Calculated properties

Within r²SCAN+rVV10 with HSE06 band edges, a Zn dopant on a Ga site in GaPoBr [P2₁/c, No. 14] (in the growth that favours it most) (remark: further charges may be stable) is found to have a formation energy at the VBM for charge state +1 of 0.96 eV, a formation energy at the VBM for charge state 0 of 0.92 eV and a formation energy at the VBM for charge state -1 of 1.63 eV.
Within DFT-r2SCAN, a pair made of a Ta dopant on a Hf site and a Zr vacancy defect in ordered Hf₀.₅Zr₀.₅O₂ [Pc, No. 7] (an ordered alloy) (remark: Ta_Hf–v_Zr can rearrange into a lower defect) is found to have a (−1/−3) transition level above the valence band of 0.96 eV and a (−3/−4) transition level above the valence band of 4.48 eV.
Within r²SCAN+U, a neutral Co vacancy defect in CoTi₂O₂(PO₄)₂ [P2₁/c, No. 14] (Co-rich) is found to have a total moment difference (final − initial) of -1 μB.
Within DFT-r2SCAN, Ca₂ZnAl₃ (201̄) [Cm, No. 8] (Ca-terminated, with Al and Al beneath) is found to have an E_vac − EF of 2.96 eV.
Within DFT-r2SCAN, hexagonal Laves phase ReBe₂ (101̄1) (ReBe-terminated, with Be beneath) is found to have an E_vac − EF of 5.02 eV.
An Y-on-In antisite in YIn₃S₆ [P2₁/m, No. 11] (site 2e at 0.98 0.25 0.7, in the growth that favours it most) was studied in r²SCAN with HSE06 band edges, where its formation energy at the VBM for charge state +2 equals 0.06 eV, its formation energy at the VBM for charge state +1 equals -0.02 eV and its formation energy at the VBM for charge state 0 equals 0.04 eV.
MnNb₃Se₆ (0001) [P6₃22, No. 182] (terminated by half a layer of Mn, with 3 Se beneath) was studied in DFT-r2SCAN, where its out-of-plane displacement of outer manganese atoms (positive away from the slab centre) equals -0.40 angstrom.
Within r²SCAN with HSE06 band edges, a Se vacancy defect in ordered MgSe₀.₂S₀.₈ [I4/mmm, No. 139] (remark: further charges may be stable) is found to have a (+2/+1) double donor level above the valence band of 1.93 eV, a (+2/+1) double donor level below the conduction band of 1.59 eV, a (+1/0) donor level above the valence band of 2.34 eV and a (+1/0) donor level below the conduction band of 1.17 eV.